Simulation summary

Task: estimate the harmonic transition-state theory on RPBE//rev-vdW-DF2 result for the surface reaction HCOOH* → HCOO* + H* on the (110) face of molybdenum with 1.1 preadsorbed C6H5CH3 per nm² (1.75 nm² cell).
Answer: log₁₀ of the forward rate constant kf (s⁻¹) at 200 °C 8.4, log₁₀ of the forward rate constant kf (s⁻¹) at 300 °C 9.2, log₁₀ of the forward rate constant kf (s⁻¹) at 400 °C 9.8 and log10 of the site-normalized backward rate constant in s⁻¹ at unit coverages, 300 °C -1.8

Task: estimate the harmonic transition-state theory on r2SCAN+rVV10//rev-vdW-DF2 result for the reaction Ru(EtCp)2* → Ru(EtCp)* + (EtCp)* on Ru(0001) precovered with 3.8 CO per nm² (1.59 nm² cell) (remark: the same calculation in rev-vdW-DF2 missed its lab check on clean surfaces' barriers; the saddle is mainly another motion than the bond's breaking; may be too fast, as any rise to the separated fragments isn't counted).
Answer: log₁₀ of the forward rate constant kf (s⁻¹) at 200 °C 0.2, log₁₀ of the forward rate constant kf (s⁻¹) at 300 °C 2.3 and log₁₀ of the forward rate constant kf (s⁻¹) at 400 °C 3.9

Task: estimate the harmonic transition-state theory on r2SCAN+rVV10//rev-vdW-DF2 result for the elementary step IrCl₃* → IrCl₂* + Cl* on C₂H₅-covered Ir(111) with 4.8 preadsorbed C₂H₅ per nm² (1.03 nm² cell) (remark: the same calculation in rev-vdW-DF2 missed its lab check on clean surfaces' barriers; the layer rearranges into a higher form than its reference, and a lower one may exist; may be too fast, as any rise to the separated fragments isn't counted).
Answer: log₁₀ of the forward rate constant kf (s⁻¹) at 200 °C 8.3, log₁₀ of the forward rate constant kf (s⁻¹) at 300 °C 9.1, log₁₀ of the forward rate constant kf (s⁻¹) at 400 °C 9.7 and log10 γ (reaction probability per gas-phase collision with the surface, no blocking by the layer, 300 °C) 0.0

Task: estimate the harmonic transition-state theory on rev-vdW-DF2 result for the reaction Me-amd* → CH3NC(CH3)NCH2* + H* on Al-terminated NiAl(100) (Me-amd: N,N'-dimethylacetamidinate) (remark: this method missed its lab check on barriers).
Answer: log₁₀ of the forward rate constant kf (s⁻¹) at 200 °C 6.8, log₁₀ of the forward rate constant kf (s⁻¹) at 300 °C 7.8, log₁₀ of the forward rate constant kf (s⁻¹) at 400 °C 8.5 and log10 of the site-normalized backward rate constant in s⁻¹ at unit coverages, 300 °C 4.5

Task: estimate the harmonic transition-state theory on r2SCAN+rVV10//rev-vdW-DF2 result for the reaction CH2CH(O)CCH* + O* → CHCCH(CH)O* + OH* on Rh(100) (remark: the same calculation in rev-vdW-DF2 missed its lab check on barriers).
Answer: log10 of the forward rate constant in s⁻¹ at 200 °C, per site at unit coverages 1.7, log10 of the forward rate constant in s⁻¹ at 300 °C, per site at unit coverages 3.6, log10 of the forward rate constant in s⁻¹ at 400 °C, per site at unit coverages 5.0 and log10 of the site-normalized backward rate constant in s⁻¹ at unit coverages, 300 °C 3.4